Zr2W2N3 (C2/m, monoclinic) was studied in HISS, where its calculated energy band gap equals 0.00 eV. Sn4PbCdSe6 (C2/m) was studied in MACE-MPA-0 (machine-learned potential), where its formation energy from the elements equals -0.46 eV per atom. Hg3CdS2Se2 (Cmm2) (on the lattice of Hg3PbS2Se2) was studied in HSE06 (remark: doubtful: it relaxed to a cell whose proportions differ from the given one's by over 8%), where its calculated energy band gap equals 0.40 eV. MnBAsO (Pmc21, orthorhombic) was studied in PBEsol, where its a-axis lattice constant equals 3.020 angstrom, its lattice parameter b equals 8.044 angstrom, its c-axis lattice parameter equals 4.363 angstrom, its mass density equals 4.909 g/cm^3, its nearest-neighbor distance averaged over all atoms equals 1.852 angstrom and its shortest B nearest-neighbour distance equals 1.377 angstrom. Within v2-sregTM, TaRhNi2 (P4/mmm, tetragonal) is found to have a mean density of states in a window of roughly ±0.2 eV centred on EF of 0.321 states/eV per atom and a mean magnitude of the group velocity on the Fermi surface of 2.663 10⁵ m/s. Within WC, Rh5Fe (P4/mmm, tetragonal) (under 15 GPa pressure) (remark: not the ground state) is found to have a net magnetization of 0.32 μB/atom. Within PBEsol, CrRuFeGa (F-43m, cubic) is found to have a formation energy from the elements of -0.10 eV per atom. LaCu3O4 (Pm-3n, cubic) was studied in r2SCAN, where its a-axis lattice constant equals 5.742 angstrom, its mass density equals 6.905 g/cm^3, its nearest-neighbor distance averaged over all atoms equals 2.087 angstrom, its shortest La nearest-neighbour distance equals 2.486 angstrom and its longest La–X distance (X = first-shell neighbor) equals 2.486 angstrom. Within r2SCAN, Ni3AlZn2Ga (C2/m) (-1.6% biaxial strain in the (010) plane) is found to have an a-axis lattice constant of 5.560 angstrom, a lattice parameter b of 8.086 angstrom, a c-axis lattice parameter of 4.834 angstrom, a mass density of 7.516 g/cm^3, a nearest-neighbor distance averaged over all atoms of 2.418 angstrom and a shortest Zn nearest-neighbour distance of 2.417 angstrom. SmAg2Ge2 (I4/mmm, tetragonal) was studied in PBEsol, where its volume per atom equals 19.8 Å³/atom. Within r2SCAN, Ba2MgBi2 (Cmc21, orthorhombic) is found to have a formation energy from the elements of -1.03 eV per atom. MgMoSe4 (P2/c, monoclinic) was studied in r2SCAN, where its volume per atom equals 23.6 Å³/atom. Within SevenNet-0 (machine-learned potential), Li2UO3 (C2/m, monoclinic) (remark: doubtful: the cell is unstable against strain in DFT) is found to have a shear modulus (VRH average) of 22.25 GPa, an E_Hill of 60.74 GPa, a Hill-averaged Poisson ratio of 0.365, a longitudinal acoustic velocity (polycrystalline average) of 3.897 km/s, a transverse sound velocity vt of the polycrystalline aggregate of 1.796 km/s and a θD from the mean sound velocity of 262.9 K. C4H9NO4Se (Pc, monoclinic) (+0.8% isotropic strain within the (001) plane) was studied in rVV10 (remark: doubtful), where its CBM effective mass equals 2.71 m0. MgTi3N (Pm-3m, cubic) was studied in PBEsol+DMFT, where its highest long-lived on-site d-electron moment in the paramagnetic (PM) phase equals 0.177 Bohr magnetons, its largest instantaneous d-electron local moment equals 1.656 Bohr magnetons and its quasi-particle mass in units of the bare band mass equals 1.275. Within HSE06, K2Sn4SeS7 (P1, triclinic) (under biaxial strain of +3% in the (010) plane, other dimensions fixed) is found to have a calculated smallest direct gap of 2.811 eV. AsP3 (R3m, rhombohedral) (-0.75% isotropic strain within the (0001) plane) was studied in rev-vdW-DF2 (remark: doubtful: it relaxed to a cell whose proportions differ from the given one's by over 8%), where its R(589 nm) equals 41.91 %, its refractive index at 589 nm equals 4.247, its k at 589 nm equals 1.308, its refractive index at 193 nm equals 1.055 and its k at 193 nm equals 2.645. Co5Cu4 (I4/mmm) was studied in PBEsol, where its mean density of states in a window of roughly ±0.2 eV centred on EF equals 1.054 states/eV per atom, its DOS spin polarization near EF equals -69.96 % and its highest spin magnetic moment among all atomic sites equals 1.622 Bohr magnetons. Within MACE-MPA-0 (machine-learned potential), Fe8Ag (I4/mmm, tetragonal) is found to have a C44 of 103.8 GPa, a Hill-averaged Poisson ratio of 0.315, a longitudinal acoustic velocity (polycrystalline average) of 5.606 km/s, a transverse sound velocity vt of the polycrystalline aggregate of 2.916 km/s and a θD from the mean sound velocity of 418.0 K. Within PET-MAD-S 1.6 (machine-learned potential), ScHf3C2Te2 (P-6m2) is found to have a transverse sound velocity vt of the polycrystalline aggregate of 3.123 km/s and a θD from the mean sound velocity of 394.6 K. Pt6Se (R-3m, rhombohedral) was studied in PBEsol, where its mean density of states in a window of roughly ±0.2 eV centred on EF equals 0.644 states/eV per atom. Hf2PtS2Se4 (Cm) (+2% uniaxial strain along [001]) was studied in LAK (remark: doubtful), where its harmonic mean of the directional hole effective masses equals 0.453 m0. Within r2SCAN, La4Y2Ge3Se3 (P-1) is found to have a formation energy from the elements of -1.65 eV per atom. Within HSE06, NaNbWO6 (P-421m, tetragonal) (+1% isotropic strain within the (001) plane) is found to have an a-axis lattice constant of 4.785 angstrom, a c-axis lattice parameter of 9.887 angstrom, a mass density of 5.805 g/cm^3, a nearest-neighbor distance averaged over all atoms of 1.911 angstrom, a shortest Nb nearest-neighbour distance of 1.888 angstrom and a longest Nb–X distance (X = first-shell neighbor) of 2.059 angstrom.